Calculated properties

Task: estimate the LAK with a full core hole on r2SCAN geometries result for an O atom (neighbours Zn at 1.89 Å (which has 4 O), In at 2.05 Å (6 O), In at 2.12 Å (6 O)) in a-In–Ga–Zn–O with cation ratio In:Ga:Zn = 2:2:1 (pristine structure from quench run 3, 1 eV line broadening, absolute energy scale set by the measured peak of ZnO) (remark: such values missed their lab check; a learned potential made the glass).
Answer: leading-edge position of the O K-edge XAS at σ_abs = 0.25 Mb 531.50 eV, E_centroid (O K-edge XAS, 528–548 eV) 538.58 eV, E_peak (O K-edge XAS, peak 1 of 3) 533.0 eV, energy of the 2nd of 3 maxima in the oxygen K-edge X-ray absorption spectrum 539.4 eV and hν at O K-edge XAS peak 3 of 3 543.2 eV

Q: What does LC-ωPBE-D3(BJ)/SMD//B3LYP-D4 with no outer waters give for the aqueous conversion of [WO2(C3H3O4)2(H2O)] (distorted octahedral, singlet, ligand bound by 3 carboxyl O, protonated at carboxyl O ×2) to [WO2(C3H3O4)2] (octahedral, singlet, ligand bound by 4 carboxyl O, protonated at carboxyl O ×2) (balanced by liquid water; ligand, in any protonation state: malonate) (remark: not checked against measurements)?
A: The ΔG°(25 °C) is -15.7 kJ mol⁻¹.

Task: estimate the PBE0-D3(BJ)//ωB97X-D3(BJ) result for the gas-phase dissociative electron attachment e⁻ + Ag(PF3) → Ag + PF3⁻ (remark: not checked against measurements).
Answer: thermochemical threshold at 0 K 0.33 eV

Q: What does DFT-r2SCAN give for an O atom (bonded to 2 In and 1 Ga; 3.17 Å from the defect) at interstitial H (charge +1; as a hydroxyl; nearest metals Ga at 2.5 Å, Ga at 2.5 Å, In at 2.7 Å, In at 2.7 Å and In at 3.0 Å) in amorphous InGaZnO4 generated with a cooling rate of 3 K/ps (remark: not checked against measurements; a learned potential made the glass; without the cell's charged background, about 0.2 eV higher per unit of positive charge; with the core hole its sign may differ)?
A: The initial-state chemical shift of the O 1s binding energy from its mean in the defect-free film is -0.67 eV and the initial-state O 1s core-level shift (CLS) from the same atom's binding energy in the pristine structure is -0.03 eV.

Q: What does CCSD(T)//ωB97X-D3(BJ) give for the gas-phase dissociative electron attachment e⁻ + HfCpBr → HfBr⁻ + Cp (remark: not checked against measurements; a ground state's spin is unsure)?
A: The thermochemical threshold at 0 K is 4.05 eV.

Q: What does r2SCAN ΔSCF on r2SCAN+rVV10 geometries give for a Hf atom (in C6H18HfN3; bonded to 3 N, and to 2 N of the surface) of the adsorbed product of the step N-H* + Hf(NMe2)4 → N-Hf(NMe2)3* + HNMe2 on AlN(10-10), with one NH2 on each top Al and one H on each top N (coverage 1.08 per nm²) (remark: its lab check passed, but had no case like this; its calibration, in a metal, may not carry over; the product may have lower forms; less sure for a transition metal in a compound)?
A: The Hf 4f7/2 core-level binding energy (CLBE, from the surface's pre-adsorption vacuum level, aligned to one measured peak) is 19.05 eV.

Task: estimate the scalar-relativistic r2SCAN result for an isolated Fe⁰–Kr⁰ atom pair (lowest state identified, atoms colliding head-on, vs. initial relative kinetic energy) (remark: not checked against measurements).
Answer: classical turning point at 1000 eV 0.573 Å and classical turning point at 3000 eV 0.3964 Å

Task: estimate the r2SCAN+rVV10 result for polar orthorhombic HfO2 with Sn substituting for 25% of the cations (unstressed, one Hf24Sn8O64 SQS, uniform polarization inversion, SA-type oxygen displacement across the cation planes, Pbcm structure on the path) (remark: this method missed its lab check; real films switch at far lower fields).
Answer: Ec,int from the path's maximum slope, forward direction 16.5 MV/cm and intrinsic coercive field from the maximum slope of the switching path, backward 16.5 MV/cm

Task: estimate the harmonic transition-state theory on RPBE//rev-vdW-DF2 result for the reaction Mo(C6H6)2* → Mo(cyclo[CCHCHCHCHCH])(C6H6)* + H* on Mo/N-terminated β-Mo2N(001).
Answer: log10 of the reverse reaction rate per site in s⁻¹ at unit coverages and 300 °C -6.0 and reactive sticking coefficient at 300 °C (log10) -8.4

Task: estimate the ωB97M-V//ωB97X-D3(BJ) result for the gas-phase dissociation of the weakly bound complex MoO2Cl2(OH2)⁻ into MoOCl2(OH2) and O⁻ (remark: not checked against measurements).
Answer: energy change on dissociation at 0 K 6.66 eV

Task: estimate the optB88-vdW//r2SCAN+rVV10 result for MoO2Cl2 adsorbed on a full inhibitor layer of aniline (bound by aniline → C6H6N* + ½ H2; 2.0 per nm²) on W(110) (clean surface) (1.48 nm² supercell) (remark: not checked against measurements).
Answer: adsorption energy of the intact molecule, negative when bound -4.06 eV

Task: estimate the ωB97M-V/SMD//B3LYP-D4 result for the cleavage of the Si–O bond by aqueous HF2⁻ in the Si(OSiH3)2Cl-OSiH3 cluster model of SiO2 (associative attack at 1 molar etchant, with 3 more water molecules included explicitly) (remark: this method missed its lab check; the change with temperature is unreliable).
Answer: Gibbs energy of activation at 80 °C taken as the largest increase from the reactants or any preceding minimum 55.0 kJ mol⁻¹ and log10 of the reaction rate per bond in 1/s from the Eyring equation at 80 °C with 1 M etchant 4.7

Task: estimate the HSE06 on r2SCAN geometries result for an O atom (bonded to 2 In and 1 Ga; 2.72 Å from the defect) at interstitial H (charge -1; as H on metal; nearest metals Zn at 1.9 Å, In at 2.0 Å, In at 2.2 Å, Zn at 3.2 Å and Ga at 3.3 Å) in a-In–Ga–Zn–O with cation ratio In:Ga:Zn = 5:1:6 (remark: such values missed their lab check; a learned potential made the glass; usually not the lowest form at this charge).
Answer: ¹⁷O quadrupole coupling constant (C_Q) 5.30 MHz

Task: estimate the DFT-r2SCAN result for monoclinic ZrO2, space group P21/c, doped with lead (6.25% of cation sites) and containing 3.12% compensating oxygen vacancies (zero pressure, one Zr30Pb2O62 SQS) (remark: not checked against measurements).
Answer: mean high-frequency relative permittivity 4.98

Task: estimate the ωB97M-V//r2SCAN+rVV10 result for SiCl4 adsorbed on GaN(10-10), with one F on each top Ga and one H on each top N (coverage 1.01 per nm², reacted: split into SiFCl3 (with F from the surface, unbound) and Cl (on Ga), 1 Si-Cl bond opened) (remark: not checked against measurements; other products may be lower).
Answer: reactive adsorption energy E_ads vs. gas-phase adsorbate (more negative = stronger binding) -1.49 eV

Q: What does DFT-r2SCAN give for an O atom (bonded to 1 In, 1 Ga and 1 Zn; 2.49 Å from the defect) at interstitial H (charge -1; as H on metal; nearest metals Ga at 1.7 Å, Zn at 2.0 Å, Zn at 2.4 Å, Zn at 2.8 Å and Zn at 3.2 Å) in a-In–Ga–Zn–O with cation ratio In:Ga:Zn = 2:1:3 (remark: not checked against measurements; a learned potential made the glass; usually not the lowest form at this charge; without the cell's charged background, about 0.2 eV higher per unit of positive charge; with the core hole its sign may differ)?
A: The initial-state chemical shift of the O 1s binding energy from its mean in the defect-free film is -0.09 eV and the initial-state O 1s core-level shift (CLS) from the same atom's binding energy in the pristine structure is -0.28 eV.

Task: estimate the ωB97M-V/C-PCM//B3LYP-D4 result for the aqueous cleavage of the Ge-O bond of GeCl3-OGeH3 (a cluster model of GeO2) by H2O2 (keeping its O-O bond) (3 further explicit waters, etchant at 1 mol/L, associative path) (remark: this method missed its lab check; in ωB97M-V/SMD it lies below a neighboring minimum, so is no barrier from that side).
Answer: free energy of the fifth transition state (hydrogen transfer) with respect to the isolated reactants at 25 °C 51.4 kJ mol⁻¹ and Gibbs energy of the sixth transition state relative to the separated reactants (H transfer, 25 °C) 54.8 kJ/mol

Task: estimate the DFT-r2SCAN result for a Ga atom (bonded to 5 O; 3.28 Å from the defect) at an O vacancy holding two H (charge 0; as two H on metals; the missing O was bonded to 3 Ga; nearest metals Ga at 1.9 Å, Ga at 2.0 Å, Ga at 2.4 Å, Ga at 3.3 Å and Ga at 3.4 Å) in amorphous Ga-Zn oxide (Ga:Zn = 2:1) (remark: not checked against measurements; a learned potential made the glass; with the core hole its sign may differ).
Answer: initial-state chemical shift of the Ga 1s binding energy from its mean in the defect-free film 0.02 eV and initial-state Ga 1s core-level shift (CLS) from the same atom's binding energy in the pristine structure -0.02 eV

Q: What does LDA on r2SCAN+rVV10 geometries give for the 180° wall between polar domains on the (31-40) plane of wurtzite ZnS (kinked IDB*, kink spacing 3½ cells, migrating by kink motion) (remark: not checked against measurements)?
A: The domain-wall energy is 199.9 mJ/m² and the areal energy barrier for rigid domain-wall motion by one step is 72.2 mJ/m².

Task: estimate the HSE06 ΔSCF result for the mean line of the regular Si atoms inside the amorphous SiO2 on the channel's upper face in a stack of Hf0.5Zr0.5O2/SiO2 (IL)/Si(001) (remark: one small model of the interface; the frozen core made Si's shifts 12% too large in test molecules; includes this model's interface dipole).
Answer: Si 2p binding energy shift relative to the average inside the Si layer 3.72 eV

Task: estimate the harmonic transition-state theory on RPBE//rev-vdW-DF2 result for the loss of one F atom from adsorbed Rh(C2H5)F to the Al/Rh-terminated RhAl(110) surface, leaving Rh(C2H5)* and F*.
Answer: log10(kf/s⁻¹) at 200 °C 10.3, log10(kf/s⁻¹) at 300 °C 10.7, log10(kf/s⁻¹) at 400 °C 11.0 and log10 of the reverse reaction rate per site in s⁻¹ at unit coverages and 300 °C 6.2

Q: What does ωB97M-V//ωB97X-D3(BJ) give for the gas-phase dissociation SH(NEtMe)⁺ → S(NEtMe)⁺ + H (remark: not checked against measurements)?
A: The energy change on dissociation at 0 K is 2.80 eV.

Task: estimate the optB88-vdW//rev-vdW-DF2 result for splitting of NH2NH* into NH2* + NH* on the mixed hafnium/nitrogen-terminated HfN(100) surface (remark: the same calculation in rev-vdW-DF2 missed its lab check; the program warned about an electronic state).
Answer: transition-state energy relative to the adsorbed reactant 0.59 eV

Q: What does HSE06 on r2SCAN geometries give for a Ga atom (neighbours O at 1.87, 1.90, 1.91 and 1.94 Å; nearest metal Ga at 2.69 Å; 1.67 Å from the defect) at an O vacancy (charge +1; the missing O was bonded to 2 Ga; nearest metals Ga at 1.7 Å, Ga at 1.9 Å, Ga at 3.0 Å, Ga at 3.5 Å and Ga at 3.6 Å) in glassy Ga2O3 (remark: not checked against measurements; a learned potential made the glass; this method's Ga and In couplings were 30 to 70% too small in two measured radicals; the isotropic part lacks core polarization; this form is never the stable one in HSE06)?
A: The ⁶⁹Ga Fermi-contact hyperfine constant is 127 MHz, the smallest-magnitude principal value of the ⁶⁹Ga hyperfine tensor is 111 MHz, the gallium-69 principal hyperfine parameter A of intermediate magnitude is 113 MHz and the principal ⁶⁹Ga HFCC (largest in magnitude) is 158 MHz.

Task: estimate the ωB97M-V//ωB97X-D3(BJ) result for the gas-phase reaction Si(CH3)3(N(CH3)2) + Si(OCH3)(OSiH3)3 → Si(CH3)3(OCH3) + Si(OSiH3)3(N(CH3)2) (second reactant: a molecular model of a methoxy group; surface modeled: silica) (remark: not checked against measurements; part of the path wasn't followed, so the barrier may be higher).
Answer: enthalpy of activation at 298 K (singlet pathway, from separated reactants) 55.4 kJ mol⁻¹

Q: What does ωB97M-V/C-PCM//B3LYP-D4 give for the aqueous cleavage of the Si-N bond of Si(CH2SiH3)(OH)2-NHSiH3 (a cluster model of SiCN) by water (helped by H3PO4) (3 further explicit waters, etchant at 1 mol/L, associative path) (remark: this method missed its lab check; ωB97M-V's Si-N barriers are far below those from measured etch rates)?
A: The Gibbs energy of activation at 25 °C taken as the largest increase from the reactants or any preceding minimum is 45.5 kJ mol⁻¹ and the log10 of the reaction rate per bond in 1/s from the Eyring equation at 25 °C with 1 M etchant is 4.8.

Task: estimate the PBEsol ΔSCF on r2SCAN+rVV10 geometries result for an N atom (bonded to 3 Ru of the surface) of adsorbed atomic N on Ru(0001)-(2×2) with 0.25 ML of O in hcp sites (surface coverage 0.99 nm⁻²) (remark: not checked against measurements).
Answer: ΔBE(N 1s) vs. N bonded to 3 H in gas-phase NH3, after adding the work function Φ of the adsorbate-free surface -3.03 eV

Q: What does DFT-r2SCAN give for interstitial Al in Ni5Al3 (space group Cmmm) (with the a axis shorter than b) (remark: not checked against measurements; its lowest form is Al on Ni's site plus Ni interstitial)?
A: The effective E_f of the defect in stoichiometric material at 300 °C is 4.07 eV and the association energy for Al on Ni's site and Ni interstitial (energy cost of separating the pair) is 0.15 eV.

Task: estimate the LAK + Landauer transport result for the asymmetric 33.6° grain boundary (-2 -13 5)/(-3 -3 2) (Σ33) in fcc Ag (remark: the same calculation in r2SCAN missed its lab check).
Answer: resistance–area product (RA) 0.177 fΩ m², average electron reflection coefficient, incident from the (-2 -13 5) grain 13.8 %, average electron reflection coefficient, incident from the (-3 -3 2) grain 13.2 % and conductance per area from the Landauer formula 0.7591 ×10¹⁵ S/m²

Q: What does LAK on r2SCAN geometries give for a Ga atom (neighbours O at 1.83, 1.86, 1.88 and 1.90 Å; nearest metal Zn at 2.84 Å; 4.01 Å from the defect) at an O vacancy (charge +1; the missing O was bonded to 3 Ga; nearest metals Ga at 1.6 Å, Ga at 1.8 Å, Ga at 2.4 Å, Ga at 3.6 Å and Ga at 3.7 Å) in amorphous In-Ga-Zn oxide (In:Ga:Zn = 1:4:1) (remark: a learned potential made the glass; this form is never the stable one in HSE06)?
A: The s contribution to the local spin moment in the PAW sphere is 0.003 electrons, the p component of the local spin magnetization in the PAW sphere is 0.005 electrons and the d component of the site-projected spin magnetisation (PAW sphere) is 0.002 electrons.

Task: estimate the r2SCAN+rVV10 result for SiH3Cl adsorbed on methylated amorphous SiO2 with 2.8 × 10¹⁴ Si-CH3/cm² and 1.4 × 10¹⁴ OH/cm² (SiOCH model) (1.45 nm² supercell) (remark: one patch of a glass that a learned potential made; the slab may have a lower form).
Answer: adsorption-induced change in cell dipole moment, positive with the positive end outward -0.08 e Å, adsorption-energy ZPE correction 0.03 eV and harmonic adsorption entropy at 250 °C and 1 bar -134 J/(mol K)

Task: estimate the DFT-r2SCAN result for the In interstitial defect in hydrogenated amorphous silicon nitride with excess Si (SiN:H, 13 at.% H) (q = +3, average of the lowest-energy sites of the cells) (remark: the glass is a bond-switching model).
Answer: net magnetic moment (spin) 0 Bohr magnetons